{"formula": "calcium hydrogen difluoride", "sg": "Fddd", "case": "at T = 300 K", "xc": "r²SCAN", "median mean free path of heat carriers [nm]": 4.9, "thermal-conductivity-weighted median phonon lifetime [ps]": 1.9}
{"formula": "calcium dodecahydro-closo-dodecaborate", "sg": "C2/c", "case": "at T = 300 K", "xc": "r²SCAN", "median mean free path of heat carriers [nm]": 1.6, "thermal-conductivity-weighted median phonon lifetime [ps]": 0.75}
{"formula": "Ba4MnSb3O12", "sg": "Im-3m", "case": "at 600 K", "xc": "r²SCAN+U", "median mean free path of heat carriers [nm]": 8.7, "median speed of heat-carrying phonons [km/s]": 2.9, "thermal-conductivity-weighted median phonon lifetime [ps]": 3.4}
{"formula": "CsPt(SO4)2", "sg": "P-1", "case": "at T = 300 K", "xc": "r²SCAN", "median mean free path of heat carriers [nm]": 4.9}
{"formula": "CoSb3", "sg": "Im-3", "case": "at 600 K", "xc": "r²SCAN", "median mean free path of heat carriers [nm]": 97, "median speed of heat-carrying phonons [km/s]": 2.5, "thermal-conductivity-weighted median phonon lifetime [ps]": 32}
{"formula": "sodium nickel carbonophosphate", "sg": "P2_1/m", "case": "at T = 300 K", "xc": "r²SCAN+U", "median mean free path of heat carriers [nm]": 13, "thermal-conductivity-weighted median phonon lifetime [ps]": 3.7}
{"formula": "CsZr2(AsO4)3", "sg": "R-3c", "case": "at T = 300 K", "xc": "r²SCAN", "median mean free path of heat carriers [nm]": 3.9, "thermal-conductivity-weighted median phonon lifetime [ps]": 1.9}
{"formula": "NaBS2O8", "sg": "P2/c", "case": "at T = 300 K", "xc": "r²SCAN", "median mean free path of heat carriers [nm]": 3.3, "thermal-conductivity-weighted median phonon lifetime [ps]": 1.6}